With DFT (r2SCAN), we obtain for the (101) surface of CuV2O6 (space group C2/c) an ionization potential of 8.09 eV.
With r2SCAN+rVV10, we obtain for the (100) surface of CdPtO2(OH)2 (space group C2/c) an ionization potential of 5.11 eV.
Calculations on the (001) surface of Ba3Ga2O6 (space group I4/mmm) with DFT (r2SCAN) yield an ionization potential of 3.68 eV.
With r2SCAN+rVV10, we obtain for the (100) surface of Cu2HfI6 (space group P21/c) an ionization potential of 5.63 eV.
Calculations on the (110) surface of Cs4TeO5 (space group I4) with DFT (r2SCAN) yield an ionization potential of 2.63 eV.
With DFT (r2SCAN), we obtain for the (010) surface of Ga3BAs4 (space group Pmn21) an ionization potential of 4.98 eV.
With r2SCAN+rVV10, we obtain for the (112) surface of Cs2(N3)I (space group P4/mbm) an ionization potential of 4.98 eV.
Calculations on the (01-12) surface of LuGaF6 (space group R-3) with DFT (r2SCAN) yield an ionization potential of 9.78 eV.